{"formula": "sphalerite (SZn)", "case": "H_{i}-H_{i} complex, charge 0, D2d symmetry, local vibrational mode: the highest of 4, mainly a stretch of H-H", "xc": "r2SCAN meta-GGA", "harmonic vibrational wavenumber [cm-1]": 4262, "harmonic frequency calculated in the 64-atom host supercell with one k-point [cm-1]": 4284, "harmonic vibrational frequency of the doubly deuterated defect (both H → D) [cm-1]": 3015}
{"formula": "wurtzite AlN", "sg": "P63mc", "case": "Be on Al's site next to Sc on Al's site, charge +1, spin 1, about C1 symmetry, nucleus: Be with 3 N at 1.67 to 1.71 Å, part of the defect, 2.57 Å from the atom with the most spin", "xc": "r2SCAN on HSE06 geometries", "A_iso(⁹Be) [MHz]": 4.20, "⁹Be dipolar HFC constant A_dip (A∥ = A_iso + 2A_dip) [MHz]": -0.29, "⁹Be nuclear quadrupolar coupling constant C_Q [MHz]": 1.90, "net unpaired spin inside the atomic Voronoi polyhedron [electrons]": 0.002}
{"formula": "gaseous MoO2EtCl", "case": "name: chloro(ethyl)dioxomolybdenum", "xc": "binary-encounter-Bethe (BEB) theory on G0W0 levels//ωB97X-D3(BJ)", "remark": "not checked against measurements", "electron-impact ionization rate constant (Maxwellian EEDF, T_e = 2 eV) [m³/s]": 2.1e-16, "electron-impact ionization rate constant (Maxwellian EEDF, T_e = 3 eV) [m³/s]": 2.3e-15, "electron-impact ionization rate constant (Maxwellian EEDF, T_e = 5 eV) [m³/s]": 1.8e-14, "electron-impact ionization rate constant (Maxwellian EEDF, T_e = 10 eV) [m³/s]": 1e-13}
{"formula": "slab model of the orthorhombic Pca21 ZrO2 (101) surface (free-standing, 8 cation layers)", "case": "polar axis [001], adsorbates: F⁻ (positive face) and H⁺ (negative face), 1 each per 37 Å²", "xc": "PBEsol on r2SCAN+rVV10 geometries", "remark": "not checked against measurements; the bare film is only metastable", "energy of reaction of the pristine film with HF, per charge pair formed on its faces (negative if exothermic) [eV]": -3.415}
{"formula": "clean Si(001)-(2×1) surface", "case": "band of the Si-Si stretch of SiH3 bonded to Si (one mode per cell) at the reacting site after the step Si2H6(g) → Si2H5* + H* (at the two atoms of one dimer (bare Si and bare C)), cell covering 2.4 square nanometres", "xc": "r2SCAN+rVV10", "remark": "not checked against measurements; the product may have lower forms", "surface-normal component of the infrared intensity per cell [km/mol]": 2.6}
{"formula": "amorphous indium zinc oxide with an atomic In:Zn ratio of 1:5", "case": "O atom (bonded to 2 In and 2 Zn at 1.97 to 2.31 Å), sample 3, generated by quenching, no defect introduced", "xc": "r2SCAN with semicore states", "remark": "such values missed their lab check; a learned potential made the glass", "¹⁷O quadrupole coupling C_Q (eQV_zz/h) [MHz]": 3.03}
{"formula": "adsorbate-free monoclinic HfO2(-111)", "case": "one impact of a neutral 25 eV C atom, along the surface normal, aiming point 0.1 Å from the uppermost Hf atom, trajectory missing O at the top by 1.69 Å and Hf 0.9 Å below the top by 0.10 Å, 0 K slab", "xc": "PBEsol molecular dynamics", "remark": "not checked against measurements; one trajectory, not a mean", "substrate broken-bond count (final state)": 0.00}
{"formula": "clean Ir(111)", "case": "C atom (in C14H17Ru; bonded to H, 2 C and Ru; one of 4 alike) of reacted Ru(EtCp)2 (split into C14H17Ru (on Ir) and H (on Ir)), at a coverage of 0.98/nm²", "xc": "RPBE ΔSCF on r2SCAN+rVV10 geometries", "remark": "not checked against measurements; other products may be lower; a charge-transfer final state, so the main line may lie higher", "core-level C 1s binding-energy shift (relative to C bonded to H, 2 C and Ru in gaseous Ru(EtCp)2, a mean over 8 such atoms, after adding the adsorbate-free surface's work function) [eV]": 0.14}
{"formula": "an NbOI2-type monolayer of ZrOF2", "case": "in a form with no polar shift, on the polar form's lattice", "xc": "r2SCAN+rVV10", "remark": "not checked against measurements; it has no polar well", "E_tot − E_tot(polar) [meV per 8-atom cell]": 0.0}
{"formula": "nitrogen-containing SiO2 on the ±(0001) surfaces of 4H-SiC", "case": "O atom (bonded to 2 Si at 1.63 to 1.64 Å with an angle of 119°; 3.6 Å from the defect's centre; 0.9 Å into the amorphous SiO2 from the interface at the Si face (0001) of 4H-SiC) at interstitial H (charge -1; 3.1 Å into the amorphous SiO2 from the interface at the Si face (0001) of 4H-SiC) in a stack", "xc": "r2SCAN ΔSCF on HSE06 geometries", "remark": "atoms' shifts narrowly missed their lab check; one small model of the interface", "O 1s binding energy shift relative to the average inside the defect-free amorphous SiO2 [eV]": -1.31}
{"formula": "amorphous gallium zinc oxide with an atomic Ga:Zn ratio of 1:1", "case": "Zn atom (bonded to 4 O; to 3 O without the defect; 3.19 Å from the defect) at an O vacancy (charge +2; the missing O was bonded to 2 Ga and 1 Zn; nearest metals Zn at 1.8 Å, Ga at 2.0 Å, Ga at 2.4 Å, Ga at 3.0 Å and Zn at 3.2 Å)", "xc": "LAK on r2SCAN geometries", "remark": "such values missed their lab check; a learned potential made the glass", "zinc-67 quadrupolar coupling C_Q [MHz]": 23.2}
{"formula": "rhombohedral Sb2Te3", "sg": "R-3m", "case": "Be on Sb's site", "xc": "HSE06 hybrid DFT", "remark": "this method missed its lab check", "most positive stable charge state [e]": 0.00, "lower limit of the stable charge states [e]": -1}
{"formula": "the reaction (CH3)2NNH2* → N(CH3)2* + NH2* on Rh(111) precovered with 1.9 (EtCp) per nm²", "case": "1.57 nm² cell", "xc": "harmonic transition-state theory on r2SCAN+rVV10//rev-vdW-DF2", "remark": "the same calculation in rev-vdW-DF2 missed its lab check on clean surfaces' barriers; the slab's lower magnetic state isn't used; may be too fast, as any rise to the separated fragments isn't counted", "log10 of the forward rate coefficient in s⁻¹ at 200 °C": 9.7, "log10 of the forward rate coefficient in s⁻¹ at 300 °C": 10.3, "log10 of the forward rate coefficient in s⁻¹ at 400 °C": 10.7}
{"formula": "Si3H8_ad → SiH3SiH2_ad + SiH3_ad on Cl-precovered CoSi2(111) (Si-term., 9.0 Cl_ad/nm²)", "case": "1.12 nm² of surface per periodic cell", "xc": "harmonic transition-state theory on RPBE//rev-vdW-DF2", "remark": "the surface itself rearranges; may include a further rebuilding of the surface; only an estimate, as no saddle converged", "log10(reaction probability per collision from the gas) at 300 °C, site blocking by the layer ignored": -42.4}
{"formula": "amorphous Ga-Zn oxide (Ga:Zn = 1:2)", "case": "Zn atom (neighbours O at 1.89, 1.97, 2.01 and 2.02 Å; nearest metal Zn at 2.80 Å; 3.1 Å from the defect) at interstitial H (charge +1; as a hydroxyl; nearest metals Ga at 2.4 Å, Zn at 2.4 Å, Zn at 2.5 Å, Zn at 2.9 Å and Zn at 3.0 Å)", "xc": "r2SCAN ΔSCF", "remark": "not checked against measurements; a learned potential made the glass; includes a lasting rearrangement of the glass; without the cell's charged background, about 0.2 eV higher per unit of positive charge", "XPS chemical shift ΔE_b of the Zn 2p level relative to its mean in the defect-free film [eV]": 0.01}
{"formula": "amorphous Ga-Zn oxide (Ga:Zn = 2:1)", "case": "O atom (bonded to 2 Ga and 1 Zn; 2.83 Å from the defect) at interstitial H (charge -1; as H on metal; nearest metals Ga at 1.7 Å, Ga at 1.8 Å, Zn at 2.7 Å, Zn at 3.0 Å and Ga at 3.1 Å)", "xc": "r2SCAN meta-GGA", "remark": "not checked against measurements; a learned potential made the glass; usually not the lowest form at this charge; without the cell's charged background, about 0.2 eV higher per unit of positive charge; with the core hole its sign may differ", "O 1s BE shift (initial state only) vs. mean O BE of the defect-free film [eV]": -0.35, "initial-state chemical shift of the O 1s XPS binding energy from the same atom's defect-free value [eV]": -0.29}
{"formula": "a free-standing (001) film of 6 cation layers cut from θ (C2/m) Al2O3", "case": "indexed on a 11.8 × 2.9 × 5.6 Å cell, in-plane lattice relaxed, with areas as cut, bare", "xc": "one-shot HSE06 on r2SCAN+rVV10 orbitals and geometries", "remark": "not checked against measurements; the k-mesh can miss a band edge", "ionisation potential averaged over the two faces [eV]": 9.50, "mean electron affinity of the two faces [eV]": 4.54}
{"formula": "the gas-phase ligand exchange SiH3Br + AlH3 → SiH4 + AlH2Br", "xc": "ωB97X-D3(BJ)", "R_Si–Br (reacting bond in reactant 1) [Å]": 2.21, "Si–Br Mayer bond order in the first reactant (reacting bond)": 1.13, "first reactant's Hirshfeld charge on silicon [e]": 0.31, "Al–H interatomic distance for the bond undergoing reaction in the second reactant [Å]": 1.59, "Mayer bond order of the second reactant's reacting aluminum–hydrogen bond": 0.95, "aluminum partial charge in reactant 2 (Hirshfeld scheme) [e]": 0.49}
{"formula": "erbium- and tantalum-doped TiO2 anatase (1 Er and 1 Ta in place of titanium in 16 formula units)", "case": "lowest-energy configuration found, relaxed to zero stress, space group P1, parent anatase axes with a ≤ b, single domain at 0 K and constant strain", "xc": "GGA-PBEsol", "remark": "the same calculation in r2SCAN+rVV10 missed its lab check; the cell is polar, so this may be a frozen ferroelectric's response", "large-signal permittivity along b over ±1 MV/cm": 69.1, "b-axis induced polarization at E = 1 MV/cm (stiffer bias polarity) [μC/cm2]": 5.98, "energy storage density at 1 MV/cm along b, in the stiffer direction [J/cm³]": 2.94, "induced polarization ΔP at E = 1 MV/cm in the more polarizable sense of b [μC/cm2]": 6.07, "b-axis energy storage density (ESD) at 1 MV/cm in the softer sense [J/cm³]": 2.99}
{"formula": "Si0.5Ge0.5(100)-(2×1), with one Cl on each dimer atom", "case": "recoil ejection of GeCl from the surface, kick 50° from the outward normal at a random open azimuth to the group GeCl as a whole, which has 2 Ge-Ge and 1 Ge-Si bonds to the surface and whose Ge lies 2.05 Å below the highest atom, 1.22 nm² cell at 0 K", "xc": "HSE06 on r2SCAN geometries", "remark": "not checked against measurements", "ΔE for removal of neutral GeCl to infinity (all atoms frozen) [eV]": 5.11}
{"formula": "hydroxylated (0001) surface of wurtzite ZnO with 5.6 bridging OH groups per nm²", "case": "O atom (in HO2; bonded to H and O, and to Zn of the surface; donating an H bond to O) of the adsorbed product of the step OH* + H2O2 → OOH* + H2O, at a coverage of 0.92/nm²", "xc": "r2SCAN on r2SCAN+rVV10 geometries", "remark": "the slab has an unscreened polarization field; the product may have lower forms; less sure, as electrons probably drifted into a level that the hole pulls down", "net Bader charge of the core-ionized oxygen atom, core-hole charge included [e]": -0.48, "increase in the adsorbate's Bader electron population with the core hole (an overestimate of the charge transfer)": 0.43}
{"formula": "Al3Ni2", "sg": "P-3m1, #164", "case": "Hf in solid solution, chemical potentials bounded by the elemental phases or spontaneous vacancy formation, competing compounds not considered", "xc": "r2SCAN meta-GGA", "remark": "this method missed its lab check; may not be converged with the cell's size; this route is in doubt", "Ni-rich equilibrium activation enthalpy of diffusion via V_Ni, with its most stable site as the zero of energy [eV]": 6.91, "equilibrium activation energy for diffusion by the Ni vacancy mechanism, relative to its most stable site (Al-rich limit) [eV]": 2.65}
{"formula": "MoSi2", "sg": "I4/mmm, #139", "case": "(001) cleavage with Ge replacing Si atoms at the fracture plane, C11b structure with 2.44 Ge atoms per nm² (equivalently 1 per 4 2D primitive cells), neutral cell, separation between planes 1.33 Å apart, both cleavage faces terminated by Si", "xc": "RPBE on rescaled r2SCAN geometries", "remark": "not checked against measurements", "change in relaxed ideal work of fracture per Ge atom (energy at the new surface minus that in the bulk, negative if embrittling) [eV]": -0.95, "relative change in relaxed work of separation with respect to the pure crystal [%]": -8.4, "relaxed cleavage energy (sum over both faces) [J/m2]": 3.98}
{"formula": "amorphous phase of In-Ga-Zn-O with 1:2:1 cation stoichiometry", "case": "O atom (bonded to 1 In, 2 Ga and 1 Zn; to 1 In, 1 Ga and 1 Zn without the defect; 3.33 Å from the defect) at interstitial H (charge -1; as a hydroxyl; nearest metals Ga at 2.3 Å, Ga at 2.3 Å, Zn at 2.8 Å, Zn at 3.0 Å and In at 3.0 Å)", "xc": "r2SCAN meta-GGA", "remark": "not checked against measurements; a learned potential made the glass; metals trap two of the electrons, and in HSE06 such forms are almost never as stable as charge +1; includes a lasting rearrangement of the glass; without the cell's charged background, about 0.2 eV higher per unit of positive charge; with the core hole its sign may differ", "O 1s BE shift (initial state only) vs. mean O BE of the defect-free film [eV]": -0.29, "initial-state chemical shift of the O 1s XPS binding energy from the same atom's defect-free value [eV]": -0.27}
{"formula": "bare tetragonal W2N(001), of the β-Mo2N type", "case": "ordered monolayer of the phosphonic acid C4H11O3P (R-PO(OH)2 → RPO3H* + ½ H2, R = butyl), molecular coverage 3.64 nm⁻², 2 per periodic cell", "xc": "r2SCAN+rVV10 on rev-vdW-DF2 geometries", "remark": "this kind of calculation missed its lab check; such changes were mostly too negative", "work function shift ΔΦ on coating [eV]": -1.96}
{"formula": "Si2Ti", "sg": "Cmcm, #63", "case": "vacancy-mediated germanium diffusion, replacing silicon, paired with a silicon vacancy, with a < c < b", "xc": "optB86b-vdW on r2SCAN geometries", "remark": "not checked against measurements", "binding energy of the solute–vacancy pair (positive values mean binding) [eV]": 0.22}
{"formula": "(101) surface of α-cristobalite SiO2 with 4.9 Q³ silanols/nm²", "case": "band of the bend of OH bonded to Si (mixed with the Si-O stretch of OH bonded to Si; motion of the slab's own bonds; the higher in wavenumber of 2 such; one mode per cell) at the reacting site after the step Mo(CO)6 → Mo(CO)5* + CO, cell covering 1.6 square nanometres", "xc": "rev-vdW-DF2", "remark": "not checked against measurements; the product may have lower forms", "surface-normal component of the infrared intensity per cell [km/mol]": 3.1}
{"formula": "bare Ga2O3(010) in its β phase", "case": "ordered monolayer of the phosphonic acid C4H11O3P (R-PO(OH)2 → RPO3H* + H*, R = butyl, H* on a surface anion)", "xc": "BEEF-vdW on rev-vdW-DF2 geometries", "remark": "not checked against measurements; the uncoated surface has a lower, rebuilt form; a small difference, which magnifies errors; at one density or more, protons moved, so the layer isn't quite the equation's product; at one density or more, includes a rearrangement of the surface", "ΔE per added molecule (1.46 → 2.91 molecules/nm², ΔE < 0 favorable) [eV]": -2.8, "ΔE per added molecule (2.91 → 4.37 molecules/nm², ΔE < 0 favorable) [eV]": -2.0}
{"formula": "oxygen interstitial near the heterointerface of an amorphous Al2O3 film on amorphous InGa3Zn2O8", "case": "z = 0.2 Å into a-InGa3Zn2O8 (z = 0 at interface 1), nearest bonded atoms 1 O at q = +2, 2 Ga and 2 Zn at q = -2", "xc": "HSE06 hybrid DFT", "remark": "one site in one model; shallow levels aren't counted; includes a wider rearrangement of the stack; the defect moves or rebonds away from this site; its depth differs with its charge", "thermodynamically stable charge state with E_F at the valence band maximum of amorphous InGa3Zn2O8 [e]": 2, "stable charge state at the CBM of amorphous InGa3Zn2O8 [e]": -2}
{"formula": "β-Si3N4(0001) with 6.0 NH2 and 6.0 NH per nm²", "case": "surface N atom (bonded to 2 H and Si, and to Fe of the adsorbate; donating an H bond to N; level with the adsorbate-free surface's top heavy atom) beside the adsorbed product of the step Fe(CO)5 → Fe(CO)4* + CO, coverage 0.67 per nm²", "xc": "r2SCAN ΔSCF on r2SCAN+rVV10 geometries", "remark": "its lab check passed, but had no case like this; the product may have lower forms", "initial-state part of BE(N 1s) − BE(substrate N 1s) [eV]": 1.81}
{"formula": "YF3(010) with one added YF3 unit", "case": "reaction YCl2* + F* + SiCl4(g) → YCl3* + SiFCl3(g) at the added Y atom (originally bonded to 6 F), 1.66 nm² cell", "xc": "RPBE//r2SCAN+rVV10", "remark": "not checked against measurements; a state may be metastable", "ligand uptake energy (negative = exothermic) [eV]": 0.04}
{"formula": "amorphous indium zinc oxide with an atomic In:Zn ratio of 1:3", "case": "O atom (bonded to 3 In; to 3 In and 1 Zn without the defect; 3.76 Å from the defect) at an O vacancy holding two H (charge +2; as one H on metal and a hydroxyl; the missing O was bonded to 1 In and 3 Zn; nearest metals In at 1.9 Å, Zn at 2.2 Å, Zn at 2.2 Å, Zn at 2.3 Å and In at 3.3 Å)", "xc": "LAK on r2SCAN geometries", "remark": "such values missed their lab check; a learned potential made the glass", "¹⁷O quadrupole coupling C_Q (eQV_zz/h) [MHz]": 5.41}